elementary step SiH2I2* → SiHI2* + H* on the Si termination of TaSi2(10-12) at 6.5 nm⁻² I precoverage, cell cross-section 1.53 nm^2 by harmonic transition-state theory on RPBE//rev-vdW-DF2 (remark: the surface itself rearranges; an adsorbed state may be short-lived; it may split as it lands; the barrier may be far too high, as the path may not begin at the reactant's lowest pose; the search may have missed a lower arrangement of the layer; a lower path, on which other bonds change too, may exist; the reactant is unbound in this method, so this means little) -> log10 k_fwd (s⁻¹) at 200 °C -22.8, log10 k_fwd (s⁻¹) at 300 °C -16.6, log10 k_fwd (s⁻¹) at 400 °C -12.3
Si-I, substitutional gallium impurity neighboring a substitutional platinum impurity, energetically preferred configuration in each charge state by hybrid DFT (HSE06) (remark: the spin is unsure) -> E_f(strained) − E_f(unstrained) for q = -1 at EF = E_VBM, hydrostatic ΔV/V0 = -1.5% 12 meV, E_f(strained) − E_f(unstrained) for q = -1 at EF = E_VBM, hydrostatic ΔV/V0 = +1.5% -14 meV, change in defect formation energy at -2% biaxial strain in the (001) plane, most favorable orientation, charge state -1, Fermi level at the VBM -301 meV, change in defect formation energy at +2% biaxial strain in the (001) plane, most favorable orientation, charge state -1, Fermi level at the VBM -360 meV, change in defect formation energy at -1% strain under uniaxial stress along [110] for charge state -1, most favorable orientation, Fermi level at the VBM -132 meV, change in defect formation energy at +1% strain under uniaxial stress along [110] for charge state -1, most favorable orientation, Fermi level at the VBM -176 meV
alpha-quartz SiO2 in P3221, C on Si's site next to S on O's site, charge -1, spin 1/2, about C1 symmetry, nucleus: S with 1 Si at 1.97 Å, part of the defect, 3.05 Å from the atom with the most spin by PBEsol on HSE06 geometries (remark: a lower, rearranged state exists; the isotropic part lacks core polarization) -> A_iso(³³S) 11.3 MHz, dipolar part T of the ³³S hyperfine tensor (A∥ = A_iso + 2T) 0.90 MHz
PtSi in Pnma, freestanding 1.68-nm-thick (100)-oriented thin film, atomic layers: 24, termination: Si on Pt (both faces), unrelaxed first interlayer spacing: 0.96 Å, temperature: 300 K, current direction: [001] by PBEsol on rescaled r2SCAN geometries (remark: not checked against measurements) -> conductance per unit width in the ballistic limit 8.08 G₀/nm, ballistic conductance normalised to cross-sectional area 0.373 ×10¹⁵ S/m², ballistic conductance per area normalized to the bulk value 0.938, bulk-normalized conductivity (CRTA, same τ as bulk) 0.696
amorphous In-Ga-Zn oxide (In:Ga:Zn = 2:1:3), O atom (bonded to 1 In and 3 Zn; 3.65 Å from the defect) at interstitial H (charge -1; as a hydroxyl; nearest metals Zn at 2.1 Å, Zn at 2.3 Å, Zn at 2.4 Å, In at 2.5 Å and In at 2.7 Å) by LAK on r2SCAN geometries (remark: such values missed their lab check; a learned potential made the glass; the structure isn't a minimum in HSE06; metals trap two of the electrons, and in HSE06 such forms are almost never as stable as charge +1; includes a lasting rearrangement of the glass) -> ¹⁷O C_Q -1.94 MHz
baddeleyite-type HfO2, substitutional lanthanum on the hafnium site neighboring hydrogen in an interstitial position, charge state -2 by DFT (r2SCAN) (remark: such values missed their lab check) -> initial-state O 1s core-level shift ΔEB with respect to the perfect crystal for the atom at 1.9 Å from the defect centre -0.89 eV, initial-state O 1s core-level shift ΔEB with respect to the perfect crystal for the atom at 2.1 Å from the defect centre -0.76 eV, initial-state O 1s core-level shift ΔEB with respect to the perfect crystal for the atom at 2.7 Å from the defect centre -0.52 eV, initial-state O 1s BE shift vs. pristine bulk (one atom at 2.8 Å from the defect center, lower-valued of 2 distinct environments there) -0.65 eV, initial-state O 1s core-level binding energy shift relative to the pristine crystal for an atom 2.8 Å from the defect center (higher value of 2 inequivalent site types at that distance) -0.37 eV, initial-state O 1s core-level shift ΔEB with respect to the perfect crystal for the atom at 2.9 Å from the defect centre -0.22 eV
the reaction Ir(CH2CHCH2)3* → Ir(CH2CHCH2)2(CH2CCH2)* + H* on Ir(211) precovered with 7.7 CO per nm², 1.82 nm² cell by harmonic transition-state theory on optB88-vdW//rev-vdW-DF2 (remark: the same calculation in rev-vdW-DF2 missed its lab check on clean surfaces' barriers; may be too fast, as any rise to the separated fragments isn't counted) -> log10 k_fwd (s⁻¹) at 200 °C 3.5, log10 k_fwd (s⁻¹) at 300 °C 5.2, log10 k_fwd (s⁻¹) at 400 °C 6.3
TaP in I4_1md, freestanding 1.14-nm-thick (001)-oriented thin film, thickness: 8 atomic layers, termination: asymmetric (Ta on top), adsorbate: F (ordered, top side only), coverage: 9 atoms/nm² by RPBE on rescaled r2SCAN geometries -> DOS(EF) normalised by the number of atoms in the conductor 0.347 states/(eV atom)
alpha-Al2O3, substitutional carbon on the aluminum site neighboring substitutional zinc on the aluminum site, charge +1, spin 1/2, about C1 symmetry, nucleus: O with 3 Al at 1.77 to 1.87 Å, 2.58 Å from the atom with the most spin by DD-PBE0 on HSE06 geometries -> ¹⁷O hyperfine coupling (Axx + Ayy + Azz)/3 -9.76 MHz, ¹⁷O anisotropic hfi parameter (A∥ − a)/2 -5.93 MHz, quadrupolar coupling constant χ of oxygen-17 3.87 MHz, net unpaired spin inside the atomic Voronoi polyhedron 0.031 electrons
reaction Ti(N(CH3)2)2Cl2(g) + 3/2 [AlI3]2(g) + 9/2 H2(g) → TiAl(s) + 2 AlCl(g) + HN(CH3)2(g) + CH3NCH2(g) + 9 HI(g) by rev-vdW-DF2 (remark: this method missed its lab check, putting depositions too far uphill) -> reaction energy without zero-point or thermal corrections 14.57 eV, free energy of reaction, ΔGr, at 200 °C and a partial pressure of 1 bar for each gas 9.77 eV, free energy of reaction, ΔGr, at 300 °C and a partial pressure of 1 bar for each gas 8.88 eV, free energy of reaction, ΔGr, at 400 °C and a partial pressure of 1 bar for each gas 8.00 eV
bare Cu2O (111) substrate, N atom (in C8H21N2Si; bonded to H, C and Si, and to Cu of the surface) of reacted SiH2(NHtBu)2 (split into C8H21N2Si (on Cu and O) and OH (with O from the slab, with no bond to the surface)), 0.81 nm⁻² coverage by r2SCAN on r2SCAN+rVV10 geometries (remark: another termination may be more stable; the surface is metastable, as it has a lower form; includes a rearrangement of the slab; other products may be lower) -> ground-state QTAIM charge of N -1.46 e, net Bader charge of the core-ionized nitrogen atom, core-hole charge included -1.34 e, number of electrons gained by the adsorbate on core-hole formation from Bader analysis, which overestimates the charge transfer 0.28
otherwise uncovered (110) surface of InAs, reaction In(CH3)2* → InCH3* + CH3* (decomposition of an adsorbed fragment; the group's CH3 moves to a surface In atom that is three or more bonds from its site, and its In atom bonds to a surface In atom that is bonded to its site) at two bonded surface atoms (In-CH3 and As-In(CH3)2), periodic surface cell, 1.57 nm² by transition-state theory on HSE06-D3(BJ)//r2SCAN+rVV10 (remark: r2SCAN+rVV10 missed its lab check on barriers) -> log10[k(400 °C)/s⁻¹] 6.9, log10[k(550 °C)/s⁻¹] 7.9, log10[k(700 °C)/s⁻¹] 8.5
Ba- and Nb-codoped o-HfO2 (Pca2₁), Ba at 6.25% and Nb at 12.5% of the cation sublattice, zero stress, one Hf26Nb4Ba2O64 special quasirandom structure (SQS) by HSE06 on r2SCAN+rVV10 geometries (remark: not checked against measurements) -> calculated band gap (counting any defect levels) 3.80 eV
TiSi2 in Cmcm, platinum diffusing by the vacancy mechanism, on the Si site, paired with a V_Si, axes a < c < b by PBEsol on r2SCAN geometries (remark: the same calculation in r2SCAN missed its lab check) -> activation energy for diffusion with a frozen-in vacancy concentration 1.51 eV
a free-standing (101) film of 6 cation layers cut from tetragonal (P42/nmc) Hf0.5Zr0.5O2, indexed on a 3.6 × 3.6 × 5.2 Å cell, Hf and Zr in alternate planes, bare, doped with 2 In for Hf and 1 O vacancy per 45 Å² cell, dopants in the outermost cation layer by r2SCAN+rVV10 (remark: not checked against measurements; includes the doped film's leaving its phase; the k-mesh can miss a band edge) -> ionisation energy at the face closer to the dopants 7.06 eV, ionization energy (IE) on the side opposite the dopants 5.22 eV, E_vac − E_CBM at the surface near the dopants 4.31 eV, EA (far face) 2.47 eV, calculated band gap (counting any surface states) 2.76 eV
FeF3(01-12), fivefold site, top Fe atom (originally bonded to 5 F) carrying 3 hfac (the surface has 3 F fewer), 1.33 nm^2 surface supercell by r2SCAN+rVV10 (remark: a state may be metastable; crowded by its periodic images) -> QTAIM charge of the Fe atom 2.00 e, Σq_Bader over the ligands -1.86 e, outward displacement of the Fe atom 2.73 angstrom, shortest bond length between the Fe atom and the surface 1.93 angstrom, residual coordination number of the Fe atom to the surface 2
Pd2Al3 in P-3m1, free-standing 0.97 nm diameter [0001] nanowire, 24 atoms per repeat, as Al14Pd10, 300 K, current along the wire, by projection on atomic spheres by DFT (r2SCAN) -> ballistic conductance projected onto the under-coordinated atoms, normalised to the total 85.0 %
the transition state of the gas-phase protolysis WBr5 + CH3CH(CH3)OH → W(CH3CH(CH3)O)Br4 + HBr, doublet path by ωB97X-D3(BJ) -> bond-forming H···Br distance 1.57 angstrom, Mayer bond order between the bond-forming H and Br atoms 0.68
amorphous Ga2O3, Ga atom (bonded to 4 O at 1.83 to 1.90 Å), defect-free, melt-quenched sample 5 by HSE06 on r2SCAN geometries (remark: such values missed their lab check; a learned potential made the glass) -> gallium-71 quadrupolar coupling C_Q 8.6 MHz
a regular C-C bond with added H near the interface of SiO2 on the polar faces of 4H-SiC (model 4), 1.1 Å into the 4H-SiC from interface 1, the Si face, (0001), of 4H-SiC against SiO2 by DFT (r2SCAN) (remark: one site in one model; the passivant doesn't stay bonded at the defect; this method missed its lab check) -> O-H bond length, charge state +1 1.009 angstrom, harmonic O-H bond-stretching frequency, q = +1 2911 1/cm, anharmonically corrected O-H stretching frequency, q = +1 2489 1/cm, harmonic O–D stretching frequency, charge state +1 2119 1/cm, anharmonic stretch wavenumber of the O-D bond, charge +1 1902 1/cm
Ru(C2O4)2(OH)(H2O)²⁻ ion in water solution, octahedral, doublet, ligand bound by 4 carboxyl O; ligand, in any protonation state: oxalate by B3LYP-D4/C-PCM with no outer waters -> bond length r(O-H) at the H bearing the most positive charge 0.972 angstrom, vibrational zero-point energy 240.9 kJ mol⁻¹, coordination number of the Ru center 6
initially bare Ag(111), after adsorbing 13.9 H per nm², 0.86 nm² cell by r2SCAN+rVV10 -> ⟨q_Bader⟩ before modification, surface Ag sites taking up 3 added H -0.02 e, q_Ag from Bader analysis, averaged over surface Ag with 3 bonded added H, after modification 0.21 e, mean d(Ag–Ag) of intact back bonds, pre-modification, surface Ag receiving 3 added H 2.881 angstrom, final mean length of surviving Ag–Ag back bonds at surface Ag coordinated by 3 added H 2.903 angstrom
the gas-phase protolysis WOCl2I2 + HI → WOClI3 + HCl by ωB97X-D3(BJ) -> activation entropy ΔS‡ at 298 K and 1 bar for the singlet pathway from isolated reactants -148.2 J/(mol K), ZPE correction to the singlet barrier height measured from the isolated reactants -0.7 kJ mol⁻¹
RuSi in Pm-3m, osmium diffusing interstitially by RPBE on r2SCAN geometries (remark: not checked against measurements) -> migration barrier in all three dimensions 0.78 eV, formation energy of the highest transition state for Os migration, referenced to bulk Os 8.03 eV, ΔE (true interstitial − most stable form, on a host atom's site) 0.21 eV, activation energy for migration as a true interstitial, with no stop on a host atom's site 0.57 eV
amorphous Ga-Zn oxide (Ga:Zn = 1:5), Zn atom (bonded to 4 O; to 5 O without the defect; 2.27 Å from the defect) at an O vacancy holding one H (charge +1; as H on metal; the missing O was bonded to 1 Ga and 3 Zn; nearest metals Ga at 1.7 Å, Zn at 2.0 Å, Zn at 2.3 Å, Zn at 2.4 Å and Zn at 3.4 Å) by DFT (r2SCAN) (remark: such values missed their lab check; a learned potential made the glass) -> zinc-67 quadrupolar coupling C_Q -29.2 MHz, EFG asymmetry parameter η 0.42
InGaZnO4 in P2/m, Zn on Ga's site next to a vacancy of O, Ga and Zn ordered in rows, charge 0, spin 1/2, on the O site with 2 Ga and 2 Zn at a mean 1.99 Å, about Cs symmetry, nucleus: Zn with 4 O at 1.97 to 2.21 Å, with the most spin, mean of 2 alike by PBEsol on HSE06 geometries (remark: this charge is never the stable one; the isotropic part lacks core polarization) -> a_iso(⁶⁷Zn) 153 MHz, ⁶⁷Zn anisotropic hyperfine constant b (A∥ = a + 2b) 5.11 MHz
dmap(ads) + CH3CH2OH(ads) → Hdmap(ads) + CH3CH2O(ads) on Cu(111), Hdmap: 1-dimethylamino-2-propanol, dmap: 1-dimethylamino-2-propoxide by RPBE//rev-vdW-DF2 -> activation barrier with respect to the separately adsorbed reactants 0.20 eV
Si2Cl6 adsorbed on the Si-terminated (111) face of NiSi2 after preadsorption of 1.7 PF3 species per nm², cell cross-section 1.15 nm^2 by rev-vdW-DF2 -> net adsorbate charge (Bader partitioning of the electron density) -0.06 e, ΔΦ_ads 0.02 eV, highest harmonic vibrational frequency of the adsorbate 591 1/cm
IrAl in Pm-3m, Sn migration by the vacancy mechanism, starting from Sn on Ir's site and a vacancy of Ir, whose lowest pair has Sn moved to Al's site by PBEsol on r2SCAN geometries (remark: the same calculation in r2SCAN missed its lab check; may not be converged with the cell's size) -> activation energy for diffusion with a frozen-in vacancy concentration 3.92 eV
In-Ga-O in the amorphous phase (In:Ga at. ratio 1:2), In atom (neighbours O at 2.15, 2.24, 2.25, 2.26 and 2.33 Å; H at 1.77 Å; nearest metal Ga at 3.29 Å; 1.77 Å from the defect) at interstitial H (charge -1; as H on metal; nearest metals In at 1.8 Å, Ga at 2.3 Å, Ga at 2.5 Å, In at 3.0 Å and In at 3.1 Å) by r2SCAN ΔSCF (remark: not checked against measurements; a learned potential made the glass; usually not the lowest form at this charge; without the cell's charged background, about 0.2 eV higher per unit of positive charge) -> ΔEB(In 3d) with respect to the pristine-film In average -0.18 eV
a-As2Se3, reaction As-Se + NH3 → As-NH2 + H-Se of one molecule with one As-Se bond, one site chosen for a low-lying TS, d(As–Se) = 2.46 Å, ∠As–Se–As = 91°, 3 Se on the attacked As, 2 As on the leaving Se by r2SCAN on r2SCAN+rVV10 geometries (remark: the same calculation in r2SCAN+rVV10 missed its lab check on reaction energies; a learned potential made the glass) -> overall reaction energy from the free gas molecule and guest-free glass to the product (negative if downhill) 0.67 eV
hydroxylated bixbyite In2O3(111), with 3.4 bridging OH per nm², etch step *In + *OH + HF(g) + HF(g) → *In-F + HF(g) + H2O(g) (HF turning OH into H2O, with a second HF as the proton's relay), 1.78 nm² cell by HSE06-D3(BJ)//r2SCAN+rVV10 (remark: not checked against measurements) -> energy of co-adsorption of both molecules prior to reaction (exothermic negative) -1.08 eV, ΣE(isolated products) − ΣE(isolated reactants) -0.38 eV, reaction energy from separated reactants to adsorbed products -2.26 eV